Compound	Symmetry	System	Functional	Remark	Result
rhombohedral H3 Li3 Mo1 O3	R3	-	vdW-DF	-	elastic modulus C33 66.83 GPa; elastic modulus C44 12.60 GPa; Poisson's ratio (Voigt–Reuss–Hill average) 0.304; isotropic aggregate V_P 5.141 km s⁻¹; transverse sound velocity v_t of the polycrystalline aggregate 2.728 km s⁻¹; Debye temperature (elastic) 413.2 K
VRh	P4/mmm	-	RPA@r2SCAN	-	formation energy from the elements -0.40 eV per atom
ScAl3S4F4	P3m1	-	LDA	doubtful	directional harmonic mean hole mass ⟨1/m_h*⟩⁻¹ 2.934 m_0
hexagonal ordered Zr1.5Ti1.5Ga	P-6m2	at the lattice parameters of Zr3Ti3Sn2	r2SCAN	-	average nearest-neighbour interatomic distance 2.975 Å; average distance from the Ga site to its 12 nearest neighbors 3.041 Å